DFT results

Within r²SCAN+rVV10, a free-standing (100) film of 6 cation layers cut from polar orthorhombic (Pca21) HfO2 (polar axis c, 1×2 cell, bare, doped with 1 Si for Hf per 51 Å² cell, dopants in the second cation layer) (remark: not checked against measurements; the doped film is only metastable) is found to have a Si incorporation energy with uptake of α-cristobalite SiO2 and release of monoclinic HfO2 of 0.333 eV per Si and a change in E_vac(dopant side) − E_vac(far side) due to doping of -0.20 eV.